Relaxed structures from a DFT study of the gas-phase protolysis RuO(OH)F3 + H2O → RuO(OH)2F2 + HF

They can include metastable forms and fragments. Learned potentials proposed many of the starting structures.

A free molecule (3 F, 1 H, 2 O and 1 Ru atoms, singlet), relaxed in ωB97X-D3(BJ):
7
pbc="F F F"
Ru -0.241 0.206 0.261
F 1.552 -0.079 0.674
F 0.25 1.97 0.296
F -1.481 0.808 -0.965
O 0.065 -1.093 -0.986
H 0.936 -1.483 -0.779
O -1.083 -0.33 1.5

The reactants' complex (3 F, 3 H, 3 O and 1 Ru atoms, singlet), relaxed in ωB97X-D3(BJ):
10
pbc="F F F"
Ru -0.496 -0.663 -0.345
F -1.32 0.897 -0.936
F 0.703 -0.401 -1.76
F 0.886 -1.538 0.537
O -1.059 -0.154 1.331
H -0.486 -0.602 1.98
O -1.466 -1.826 -0.823
O 1.062 1.165 0.296
H 1.666 1.168 -0.461
H 0.511 1.953 0.182

The reactants' complex (3 F, 3 H, 3 O and 1 Ru atoms, singlet), relaxed in ωB97X-V:
10
pbc="F F F"
Ru -0.48 -0.643 -0.34
F -1.312 0.91 -0.935
F 0.714 -0.399 -1.763
F 0.893 -1.526 0.547
O -1.054 -0.143 1.334
H -0.484 -0.597 1.981
O -1.447 -1.807 -0.826
O 1.031 1.124 0.277
H 1.641 1.15 -0.478
H 0.498 1.93 0.203
